Simulation summary

HSE06@PBE gives Bi1 Cl16 Nb2 Sb1 (C2) a theoretical E_gap of 2.72 eV.
HSE06@PBE gives Bi1 Cs1 O2 (P4mm) a theoretical E_gap of 1.94 eV.
GW (G₀W₀@PBE) gives InGa2N3 (I-4m2) (+2% uniaxial strain along [001]) a theoretical E_gap of 1.36 eV.
PBE0@PBE gives Cd2 Ge1 O8 Sn2 (C2/m) a theoretical E_gap of 2.94 eV.
HSE predicts that Ge5Si (P3m1) has a theoretical E_gap of 1.00 eV.
MS2 predicts that HfSi (Cmmm) (started as Cmmm) has a theoretical E_gap of 0.00 eV.
PBE0 gives Ba1 I2 Lu1 P1 (P-6m2) (at 6 gigapascals) a theoretical E_gap of 1.79 eV.
WC gives Ge1 Sc1 Zn1 (P-62m) a theoretical E_gap of 0.00 eV.
HSEsol gives tetragonal PTO (P4mm) a theoretical E_gap of 2.84 eV.
HSE06@PBE gives Al5 Ga1 In2 N8 (P3m1) a theoretical E_gap of 2.01 eV.
PBE0@PBE gives Mg2CdZn3Se6 (P3m1) (-0.5% biaxial strain in the (11-20) plane) a theoretical E_gap of 2.80 eV.
HSE06@PBE gives a sheet of In2ClBr (+3% biaxial strain in its plane) a theoretical E_gap of 3.11 eV.